First-principles data

1. Si2CO6 (C2, no. 5), -1.2% strain applied along the [010] axis: MACE-MPA-0 (machine-learned potential) strain-induced change in total energy 0.678 meV/atom, tension-positive uniaxial stress -1.683 GPa
2. RbCdSb (P4/nmm, no. 129), biaxially strained by -1.2% in the (001) plane: DFT-r2SCAN strain-induced change in total energy 1.746 meV/atom, direction-averaged in-plane stress σ_ip (positive for tension) -0.608 GPa
3. cubic WO3, +1% biaxial strain in (001), no Poisson relaxation: PET-OMat-S (machine-learned potential) strain-induced change in total energy 5.407 meV/atom, direction-averaged in-plane stress σ_ip (positive for tension) 5.889 GPa
4. In3AsSb2 (I-4m2), +1.5% biaxial strain in the (100) plane, other dimensions held: DFT-PBEsol strain-induced change in total energy 4.730 meV/atom, direction-averaged in-plane stress σ_ip (positive for tension) 1.528 GPa
5. alpha-Ta5Si3 (I4/mcm, no. 140), biaxially strained by -0.5% in the (110) plane: PET-MAD-S 1.6 (machine-learned potential) strain-induced change in total energy 1.061 meV/atom, direction-averaged in-plane stress σ_ip (positive for tension) -2.100 GPa
6. HfZr2CN2 (C2, no. 5), +2.4% strain applied along the [010] axis: PET-OMat-S (machine-learned potential) strain-induced change in total energy 7.369 meV/atom, tension-positive uniaxial stress 8.065 GPa
7. NaMgAs (P4/nmm, no. 129), -1% strain applied along the [100] axis: PET-OMat-S+D3(BJ) (machine-learned potential) strain-induced change in total energy 0.523 meV/atom, tension-positive uniaxial stress -0.759 GPa
8. ZnCd2Hg3S3Te3 (Cm), +0.5% biaxial strain in the (001) plane: PET-OMat-S (machine-learned potential) strain-induced change in total energy 0.360 meV/atom, direction-averaged in-plane stress σ_ip (positive for tension) 0.378 GPa